rev-vdW-DF2 predicts that the reaction H2* + F* → HF* + H* on Al-terminated D023-ZrAl3(110) (remark: this method missed its lab check; no saddle was found on the path) has a maximum energy along the proposed reaction path, relative to the separately adsorbed reactants of 1.52 eV.
rev-vdW-DF2 predicts that PtF6* + Al* → PtF5* + AlF* on Pt(111) (remark: this method missed its lab check; a lower minimum lies just before the saddle; no saddle was found on the path; the top lies below the separated reactants or products) has a maximum energy along the proposed reaction path, relative to the separately adsorbed reactants of -0.28 eV.
RPBE//rev-vdW-DF2 predicts that the elementary step HI(ads) + O(ads) → OH(ads) + I(ads) on Cu(111) (remark: probably too high; no saddle, as the path falls straight to the products; the top lies below the separated reactants or products) has a maximum energy along the proposed reaction path, relative to the separately adsorbed reactants of -0.02 eV.